Calculated properties

ZrMo3S6Te2 (P3m1) by r2SCAN+rVV10 → density of states within about 0.4 eV of the Fermi energy 0.203 states/eV per atom
monoclinic ordered In0.5Al0.5Se(010) (C2/c), t_film = 12.1 Å by HSE → calculated VBM–CBM gap 0.9 eV
cubic Fe14CoPt (Pm-3m), neutral Fe-site vacancy (site 2 of 3), 32-atom supercell, referenced to the pure elements by GAM (remark: doubtful: it includes the strain energy of another functional's geometry) → E_form 2.8 eV
Y4As3Te (P63/mmc), neutral As vacancy (site 1 of 2), 48-atom cell by rev-vdW-DF2 → density of states within about 0.4 eV of the Fermi energy 0.320 states/eV per atom
monoclinic Cu2CdGeSeS3 (Cm) by HSE → calculated VBM–CBM gap 1.5 eV
tetragonal TiRu4Al3 (I4/mmm) by r²SCAN → a 4.256 angstrom, c-axis lattice parameter 11.97 angstrom
rhombohedral SrCa8Pd6 (R-3), neutral Pd-site vacancy, supercell of 30 atoms by r²SCAN → density of states within about 0.4 eV of the Fermi energy 0.463 states/eV per atom
orthorhombic CaRhZn(010) (Pnma), t_film = 8.7 Å by GGA-PBEsol → calculated VBM–CBM gap 0.0 eV
tetragonal TiRh3In2 (P4/mmm), Hf atom occupying a Ti lattice site, 1/4 substitution by r²SCAN → substitution energy E_sub -0.2 eV
Si11C (P-4m2), neutral Si vacancy (site 4 of 6), 48-atom cell by BEEF-vdW → density of states within about 0.4 eV of the Fermi energy 0.123 states/eV per atom
hexagonal Mg3Zr4(0001) (P63/m), t_film = 7.5 Å by mBEEF (remark: doubtful: it includes the strain energy of another functional's geometry) → surface formation energy 1.3 J m-2
monoclinic ordered Sn0.5Ge0.5S0.5Se0.5 (P21/m) by rev-vdW-DF2 → directionally averaged hole effective mass (harmonic mean) 0.249 m_e
rhombohedral Lu3Pd4 (R-3), Cu atom occupying a Pd lattice site (site 2 of 3), 1/16 substitution by PET-MAD-S 1.6 (machine-learned potential) → substitution energy E_sub 1.3 eV
tetragonal LaSc5Zn4(101) (P4/mmm), t_film = 13.1 Å by r²SCAN → WF 3.6 eV
HfZr2Cr2N5 (C2/m), (001) surface, 9.8 Å film by GGA-PBEsol (remark: doubtful: the result may have an error that comes from the set-up or the analysis) → maximum local spin moment 2.229 μ_B
tetragonal HfPt2Si2 (I4/mmm), neutral Si-site vacancy, 25-atom supercell, referenced to the pure elements by MS1 (remark: doubtful: it includes the strain energy of another functional's geometry) → E_form 1.1 eV
hexagonal MnNiSn(10-10) (P63/mmc), t_film = 11.2 Å by r²SCAN → average nearest-neighbor distance 2.591 angstrom, distance between the top and bottom atomic planes of the slab 10.40 angstrom, separation of the closest pair of atoms 2.435 angstrom
rhombohedral Sn3P4(11-20) (R-3m), t_film = 6.1 Å by HSE (remark: doubtful: it includes the strain energy of another functional's geometry) → surface formation energy 0.5 J m-2
monoclinic ordered HfS0.5Te1.5 (C2/m), isolated sheet, number of layers: 2 by rVV10 → energy of cleavage 0.3 J m-2
rhombohedral MgV2HfO6 (R3), neutral O-site vacancy (site 1 of 2), supercell of 40 atoms by r2SCAN+D3(BJ)-ATM → total spin magnetic moment of the cell 16 μ_B, maximum local spin moment 1.750 μ_B
hexagonal UCoAl(10-10) (P-62m), t_film = 5.6 Å by GGA-PBEsol → WF 3.1 eV
BaNb4O6 (P4/mmm) by SG4 → density of states within about 0.4 eV of the Fermi energy 0.268 states/eV per atom
Li2TlCl3, (010) film, about 8 Å thick (on the ordered crystal's own axes), with Cs for the outermost Tl by LDA → electron affinity χ 2.0 eV
monoclinic RuPd3SiGe3 (Pm) by GGA-PBEsol → cell volume per atom 15 Å³ per atom